Q: What does PBE+D3 give for P2O2F4 (P21)?
A: The formation energy from the elements is -2.2 eV/atom.

Task: estimate the r²SCANh result for Cu2 F1 O4 P1 (Fddd).
Answer: formation energy from the elements -1.7 eV/atom

Task: estimate the r2SCAN result for double perovskite Ba2MgOsO6.
Answer: formation energy from the elements -2.5 eV/atom

Q: What does r2SCAN give for KSrVO4 (Pnma)?
A: The theoretical band gap is 4.3 eV.

Q: What does r2SCAN give for Fe2 Li1 N2 (P-4m2)?
A: The theoretical band gap is 0.2 eV.

Task: estimate the HSE06 result for As2 Cu2 I2 Te3 (P-3m1).
Answer: theoretical direct band gap 1.00 eV

Task: estimate the PBE result for Hf1 Rb2 S3 (Cmc21).
Answer: average volume per atom 38 Å3/atom

Task: estimate the DD-r²SCANH result for lithium metaborate (Aem2).
Answer: lowest direct band-to-band transition energy minus band gap in DD-r2SCANH 0.00 eV